O vacancy with added N near the amorphous SiO2/amorphous InGaZnO4 interface, within non-crystalline InGaZnO4, 3.3 Å from interface no. 1 by r2SCAN meta-GGA (remark: one site in one model; the glass itself may hold the carrier; the passivant doesn't stay bonded at the defect; includes a wider rearrangement of the stack; an unsure charge correction; the same calculation in HSE06 missed its lab check) => transition level above valence band of amorphous InGaZnO4 (+5/-1) 1.39 eV
quartz (SiO2) [P3_221, trigonal], Al replacing Si neighboring F at an interstitial site (Al_Si–F_i), total spin moment of 1 μB in the +1 charge state and 0 μB in the 0 charge state by HSE06 hybrid DFT (remark: the same atoms are lower as another defect) => mass-weighted displacement ΔQ between the charge states (+1/0) 2.44 amu^½ Å, largest displacement of an atom between the charge states (+1/0) 0.25 Å
a-InGaZnO (In:Ga:Zn = 2:1:3), O atom (bonded to 2 In, 1 Ga and 1 Zn; to 2 In, 1 Ga and 2 Zn without the defect; 3.17 Å from the defect) at interstitial H (charge -1; as a hydroxyl; nearest metals Zn at 2.5 Å, Ga at 2.7 Å, Zn at 2.7 Å, In at 2.9 Å and In at 2.9 Å) by HSE06 on r²SCAN geometries (remark: such values missed their lab check; a learned potential made the glass; it may ionize in a larger cell; metals trap two of the electrons, and in HSE06 such forms are almost never as stable as charge +1; includes a lasting rearrangement of the glass) => quadrupole coupling C_Q of ¹⁷O -1.21 MHz
clean gold (111) surface, ordered monolayer of the sulfonic acid C8H18O3S (R-SO3H → RSO3* + ½ H2, R = octyl), Γ = 3.92 molecules nm⁻², 2/cell by BEEF-vdW on rev-vdW-DF2 geometries (remark: not checked against measurements; without the herringbone reconstruction) => reaction energy per molecule (from the uncoated surface and the gas, negative if favourable) -0.27 eV, work function of the uncoated surface 5.39 eV
(001)-oriented monoclinic HfO2 between (001)-oriented TaN electrodes, Ta atom (bonded to 1 H at 1.91 Å, 5 N at 2.08 to 2.48 Å and 1 Ta at 2.84 Å; bonded to the added H; in the electrode's outer plane) at interstitial H (1.8 Å into the monoclinic HfO2(001) from the electrode's outer plane) in a stack by LAK ΔSCF on r²SCAN geometries (remark: atoms' shifts narrowly missed their lab check; one small model of the interface; the stack has a lower, rebuilt form) => difference of the Ta 4f binding energy from that of gaseous TaF5 (the solid's counted from the Fermi level, and the gas's from the vacuum level) -11.76 eV, core-level Ta 4f binding-energy shift (relative to the mean line inside the electrode without the defect) 0.11 eV
WC [P-6m2], WC-type structure, under a constant hydrostatic pressure of 8 GPa, in tension along [2-1-10], other stresses relaxed, stress and strain counted from the hydrostatic state by r2SCAN meta-GGA => volume change (at 1% tensile strain) 0.5 %, volume change (at 2.5% tensile strain) 1.4 %, volume change (at 5% tensile strain) 2.7 %, volume change (at 7.5% tensile strain) 4.0 %, volume change (at 10% tensile strain) 5.4 %, volume change (at 12.5% tensile strain) 6.5 %
sphalerite-structure GaN:(Sr,Ge) with 16.7 at.% Sr and 16.7 at.% Ge relative to all cations, 0 GPa, Ga32Sr8Ge8N48 quasirandom supercell, single configuration by HSE06 on r²SCAN+rVV10 geometries (remark: this method missed its lab check) => calculated band gap (counting any defect levels) 1.7 eV
O3 adsorbate on Ir(111) with a preadsorbed Me-amd density of 2.5 nm⁻², 1.61 nm² cell, Me-amd: N,N'-dimethylacetamidinate by RPBE//rev-vdW-DF2 (remark: the same calculation in rev-vdW-DF2 missed its lab check on clean surfaces; includes a transfer of charge that depends on the cell, and is probably overstated; an adsorbed state may be short-lived; only a state on top of the layer, and a chemisorbed one may have been missed; it may split as it lands) => adsorption energy (negative if bound) -0.83 eV
reaction cyclo[CCHCH2CHCHCHCHCH]* → cyclo[CCCH2CHCHCHCHCH]* + H* on θ-CuAl2(101) by non-spin-polarized r²SCAN+rVV10//rev-vdW-DF2 in VASP (remark: the same calculation in rev-vdW-DF2 missed its lab check; these minima needn't be the lowest) => forward barrier from the local minimum just before the transition state 1.115 eV, reverse barrier from the local minimum just after the transition state 0.558 eV
bare β-Ga2O3(010), ligand transfer O* + NbCl5 → O-NbCl4* + Cl*, which hands Cl to a top Ga atom (originally bonded to 3 O), 1.37 nm² cell by RPBE//r²SCAN+rVV10 (remark: not checked against measurements; includes a rearrangement of the surface; the surface is metastable, as it has a lower form) => reaction energy (from the separated reactants to the product) -2.20 eV
a-InGaZnO (In:Ga:Zn = 1:4:1), Ga atom (bonded to 4 O; 2.47 Å from the defect) at an O vacancy (charge +2; the missing O was bonded to 1 In and 2 Ga; nearest metals In at 1.8 Å, Ga at 2.2 Å, Ga at 2.5 Å, In at 3.2 Å and Ga at 3.5 Å) by r2SCAN meta-GGA (remark: not checked against measurements; a learned potential made the glass; includes a lasting rearrangement of the glass; without the cell's charged background, about 0.2 eV higher per unit of positive charge; with the core hole its sign may differ) => initial-state Ga 1s binding-energy shift (relative to its element's mean in the defect-free film) 0.41 eV, initial-state Ga 1s binding-energy shift (relative to the same atom without the defect) 0.49 eV
vacant O site near the interface of orthorhombic-phase Hf0.5Zr0.5O2(100) on amorphous Al2O3, d = 1.0 Å from interface 2 into a-Al2O3, first shell 2 Al / 1 Zr by HSE06 hybrid DFT (remark: one site in one model; a lower structure may be missing; this method missed its lab check) => effective correlation energy U (charge +1) 0.39 eV
wurtzite GaN [P6_3mc, hexagonal], Mn replacing Ga neighboring a vacant Ga site (MnGa–VGa), charge +1, spin 2, about C1 symmetry, nucleus: Mn with 4 N at 1.68 to 1.86 Å, part of the defect and with the most spin by DD-PBE0 on HSE06 geometries (remark: transition-metal guests' couplings missed their lab check; a state with opposed spins is lower; the ground state is unsure; the orbital term is left out, and may be large) => isotropic ⁵⁵Mn hyperfine coupling a -41.1 MHz, axial ⁵⁵Mn hyperfine coupling b (A∥ = a + 2b) -18.0 MHz
α-Al2O3 [R-3c, rhombohedral], La replacing Al neighboring the O self-interstitial (La_Al–O_i), charge -1, spin 1/2, about C1 symmetry, nucleus: Al with 6 O at 1.82 to 2.18 Å, 1.85 Å from the atom with the most spin by DD-PBE0 on HSE06 geometries (remark: this charge is never the stable one) => quadrupole coupling eQVzz/h of ²⁷Al 7.49 MHz, net spin on the atom (in its Voronoi cell) -0.007 electrons
O vacancy with added N near the amorphous HfO2/amorphous InGa3Zn2O8 interface, within non-crystalline HfO2, 0.1 Å from interface no. 2 by r2SCAN meta-GGA (remark: one site in one model; a metastable level in HSE06; the glass itself may hold the carrier; the defect moves or rebonds away from this site; includes a wider rearrangement of the stack; the same calculation in HSE06 missed its lab check) => transition level above valence band of amorphous InGa3Zn2O8 (+3/+2) 1.14 eV
4H-SiC [P63mc], Cl on C's site next to Sc on Si's site, 4H polytype, charge +1, spin 1/2, on the quasi-cubic site of C and the quasi-cubic site of Si, about Cs symmetry, nucleus: C with 4 Si at 1.87 to 1.89 Å, 3.1 Å from the atom with the most spin by r²SCAN on HSE06 geometries (remark: in a test radical the isotropic part was over 25% off the all-electron value) => isotropic ¹³C hyperfine coupling a 33.2 MHz, axial ¹³C hyperfine coupling b (A∥ = a + 2b) 1.63 MHz